{"formula": "TbErAg2S4", "sg": "#35", "xc": "r²SCAN", "electron density of states mass [m_e]": 0.57, "effective density of conduction states at 300 K [per cm³]": 1.1e+19, "distance to the next conduction band [eV]": 0.17, "hole mass [m_e]": 0.71, "hole density of states mass [m_e]": 0.69, "effective density of valence states at 300 K [per cm³]": 1.4e+19}
{"formula": "ordered CsBr0.2Cl0.8", "sg": "#87", "xc": "r2SCAN+rVV10", "electron density of states mass [m_e]": 0.41, "effective density of conduction states at 300 K [per cm³]": 6.5e+18, "distance to the next conduction band [eV]": 0.91, "hole mass [m_e]": 1.7, "hole density of states mass [m_e]": 7.8, "effective density of valence states at 300 K [per cm³]": 5.5e+20}
{"formula": "Tl3La2BiS6", "sg": "C2/m", "xc": "r2SCAN+rVV10", "electron density of states mass [m_e]": 0.34, "effective density of conduction states at 300 K [per cm³]": 5.1e+18, "distance to the next conduction band [eV]": 0.71, "hole mass [m_e]": 0.58, "hole density of states mass [m_e]": 0.58, "effective density of valence states at 300 K [per cm³]": 1.1e+19}
{"formula": "In4Te3", "sg": "#58", "xc": "r2SCAN+rVV10", "electron density of states mass [m_e]": 0.23, "effective density of conduction states at 300 K [per cm³]": 2.9e+18, "distance to the next conduction band [eV]": 0.14, "hole mass [m_e]": 0.21, "hole density of states mass [m_e]": 0.37, "effective density of valence states at 300 K [per cm³]": 5.7e+18}
{"formula": "Sc3IrO6", "sg": "#148", "xc": "r²SCAN", "electron density of states mass [m_e]": 8.6, "effective density of conduction states at 300 K [per cm³]": 6.4e+20, "distance to the next conduction band [eV]": 0.00, "hole mass [m_e]": 3.8, "hole density of states mass [m_e]": 8.3, "effective density of valence states at 300 K [per cm³]": 6e+20}
{"formula": "K5CuPoO2", "sg": "#123", "xc": "r2SCAN+rVV10", "electron density of states mass [m_e]": 1.2, "effective density of conduction states at 300 K [per cm³]": 3.1e+19, "distance to the next conduction band [eV]": 1.46, "hole mass [m_e]": 5.3, "hole density of states mass [m_e]": 8.2, "effective density of valence states at 300 K [per cm³]": 5.9e+20}
{"formula": "CaSiO3", "sg": "#11", "xc": "r²SCAN", "electron density of states mass [m_e]": 0.50, "effective density of conduction states at 300 K [per cm³]": 8.8e+18, "distance to the next conduction band [eV]": 0.89, "hole mass [m_e]": 5.3, "hole density of states mass [m_e]": 6.4, "effective density of valence states at 300 K [per cm³]": 4.1e+20}
{"formula": "Rb2Ho2HfS6", "sg": "#12", "xc": "r2SCAN+rVV10", "electron density of states mass [m_e]": 0.93, "effective density of conduction states at 300 K [per cm³]": 2.2e+19, "distance to the next conduction band [eV]": 0.46, "hole mass [m_e]": 0.83, "hole density of states mass [m_e]": 1.9, "effective density of valence states at 300 K [per cm³]": 6.4e+19}
{"formula": "KNa2InCl6", "sg": "#146", "xc": "r2SCAN+rVV10", "electron density of states mass [m_e]": 0.84, "effective density of conduction states at 300 K [per cm³]": 1.9e+19, "distance to the next conduction band [eV]": 2.59, "hole mass [m_e]": 21, "hole density of states mass [m_e]": 27, "effective density of valence states at 300 K [per cm³]": 3.6e+21}
{"formula": "TlGaF4", "sg": "C2/c", "xc": "r²SCAN", "electron density of states mass [m_e]": 0.54, "effective density of conduction states at 300 K [per cm³]": 9.9e+18, "distance to the next conduction band [eV]": 1.15, "hole mass [m_e]": 5.6, "hole density of states mass [m_e]": 15, "effective density of valence states at 300 K [per cm³]": 1.5e+21}
{"formula": "CsCdAsCl6", "sg": "P312", "xc": "r2SCAN+rVV10", "electron density of states mass [m_e]": 3.1, "effective density of conduction states at 300 K [per cm³]": 1.3e+20, "distance to the next conduction band [eV]": 0.24, "hole mass [m_e]": 18, "hole density of states mass [m_e]": 18, "effective density of valence states at 300 K [per cm³]": 2e+21}
{"formula": "K4Y3PuSe8", "sg": "R-3m", "xc": "r2SCAN+rVV10", "electron density of states mass [m_e]": 9.1, "effective density of conduction states at 300 K [per cm³]": 6.9e+20, "distance to the next conduction band of its spin [eV]": 0.01, "distance to the conduction bottom of the other spin [eV]": 0.55, "hole density of states mass [m_e]": 15, "effective density of valence states at 300 K [per cm³]": 1.5e+21}
{"formula": "Sr2AcBiO6", "sg": "P21/c", "xc": "r²SCAN", "electron density of states mass [m_e]": 0.64, "effective density of conduction states at 300 K [per cm³]": 1.3e+19, "distance to the next conduction band [eV]": 0.13, "hole mass [m_e]": 1.9, "hole density of states mass [m_e]": 2.3, "effective density of valence states at 300 K [per cm³]": 8.9e+19}
{"formula": "Cs2RbTlF4", "sg": "#10", "xc": "r²SCAN", "electron density of states mass [m_e]": 0.71, "effective density of conduction states at 300 K [per cm³]": 1.5e+19, "distance to the next conduction band [eV]": 0.79, "hole mass [m_e]": 2.9, "hole density of states mass [m_e]": 3.6, "effective density of valence states at 300 K [per cm³]": 1.7e+20}
{"formula": "KCuMgSe2", "sg": "P2/c", "xc": "r2SCAN+rVV10", "electron density of states mass [m_e]": 0.75, "effective density of conduction states at 300 K [per cm³]": 1.6e+19, "distance to the next conduction band [eV]": 0.15, "hole mass [m_e]": 1.7, "hole density of states mass [m_e]": 2.7, "effective density of valence states at 300 K [per cm³]": 1.1e+20}
{"formula": "Cs3TiTe3", "sg": "#12", "xc": "r2SCAN+rVV10", "electron density of states mass [m_e]": 1.1, "effective density of conduction states at 300 K [per cm³]": 3e+19, "distance to the next conduction band of its spin [eV]": 0.08, "hole mass [m_e]": 30, "hole density of states mass [m_e]": 13, "effective density of valence states at 300 K [per cm³]": 1.1e+21}